First-principles data

At the HISS level, an interstitial B atom in baddeleyite-type hafnium dioxide (total magnetization (μB): 1 for q = -2, 0 for q = -3, metastable minimum for q = -2) (remark: one charge is never the lowest (negative U); this method missed its lab check) shows a (2−/3−) charge transition level above the VBM of 5.21 eV and a (2−/3−) charge transition level below the CBM of 1.37 eV.
According to r2SCAN with HSE06 band edges, an interstitial C atom in c-boron nitride (remark: a lower state may be missing; a charge may not be stable; the host's gap may be too narrow) has a (1−/2−) charge transition level above the VBM of 5.69 eV and a (1−/2−) charge transition level below the CBM of 0.10 eV.
According to DFT-HSE06, substitutional Os on the Zr site in monoclinic zirconium oxide (spin-polarized, total moment 2 μB at charge state 0 and 1 μB at charge state -1) has an acceptor ionization energy (0/1−) of 3.56 eV and a (0/1−) charge transition level below the CBM of 1.73 eV.
According to dielectric-dependent range-separated hybrid r2SCAN, interstitial S inside the layer in free-standing monolayer MoS2 (2H) under 2% biaxial compression (remark: the same atoms are lower as another defect; such values missed their lab check) has a (2+/1+) charge transition level above the VBM of -0.20 eV, a (2+/1+) charge transition level below the CBM of 3.21 eV, a vacuum-referenced (+2/+1) charge transition level of -6.77 eV, a (1+/0) charge transition level above the VBM of 1.22 eV, a donor ionization energy (1+/0) of 1.79 eV and a vacuum-referenced (+1/0) charge transition level of -5.35 eV.
According to DD-RSH-CAM, an interstitial Cr atom in fluorite cerium(IV) oxide (remark: a lower state may be missing; less sure for a partly filled d or f shell; r2SCAN misplaces the host's 4f levels; a charge may not be stable; an unsure finite-size correction; this method missed its lab check) has a (6+/5+) charge transition level above the VBM of 0.10 eV and a (6+/5+) charge transition level below the CBM of 5.04 eV.
At the DD-r2SCAN level, B on Si's site next to a vacancy of C in 4H-SiC (space group P63mc) (in its lowest form at each charge) (remark: its two charges lie on unlike sites or axes; not checked against measurements) shows a (1+/0) charge transition level above the VBM of 2.28 eV, a rate of change with pressure of ET − EV for the (+1/0) level of 1 meV/GPa and a pressure coefficient of the energy separation from the (+1/0) level up to the CBM of 2 meV/GPa.
At the r2SCAN+rVV10 with spin–orbit coupling level, an adatom of Y on free-standing monolayer 2H-MoTe2 (remark: such values missed their lab check) shows an acceptor ionization energy (0/1−) of 1.25 eV, a (0/1−) charge transition level below the CBM of -0.21 eV and a vacuum-referenced (0/-1) charge transition level of -3.70 eV.
According to DFT-r2SCAN, a substitutional nitrogen impurity (N_O) in amorphous Ga2O3 (O site, originally CN = 3 with r(O–Ga) = 1.83, 1.91, 1.92 Å) (remark: a learned potential made the glass; not checked against measurements, and a related check on crystals missed; one site in one model) has a (1+/1−) charge transition level above the VBM of 0.78 eV.